First-principles data

Within r2SCAN+rVV10, Zr2YTe3 (space group P63/mmc) is found to have a net spin moment of 0.00 μB per atom.
Mg4NiO5 (space group I4/m) was studied in r2SCAN+U, where its net spin moment equals 0.00 μB per atom.
Within DFT (r2SCAN), TcRePb2O6 (space group Imma) (remark: the magnetic order is undecided) is found to have a net spin moment of 0.00 μB per atom.
Al2O3 (aluminum(III) oxide) (space group R-3m) was studied in DFT (r2SCAN), where its net spin moment equals 0.00 μB per atom.